vdW-DF run on ZrIr2Si (space group Cmcm) finished: density of states within about 0.2 eV of the Fermi energy = 0.570 states/eV per atom